Computed values

[r2SCAN] PbAu4Th(100) surface [F-43m]: work function = 4.34 eV
[HSE (33% exact exchange) defect energies with mass action] ZnSe, doped with 10^15.87 cm⁻³ N, grown at 1000 °C with anion share 0.45: decimal logarithm of the hole number density per cubic centimetre = 15.87, log₁₀ of the concentration of compensating charges in cm⁻³ = 12.87
[VASP (PBEsol)] B-doped Si (7×10¹³ cm⁻³) under +0.36% strain: impurity ionization energy = 35.5 meV, root-mean-square radius = 2.98 nm, dopant freeze-out temperature = 50.8 K
[r2SCAN] PdLi2O2 [Immm]: D_calc = 4.91 g/cc, decomposition energy (negative if stable) = -37 meV per atom, cohesive energy Ec = 4.08 eV/atom [expt.: density 4.85 g/cm³ (Li2CuO2 type, single crystal, X-ray density, single-crystal X-ray diffraction)]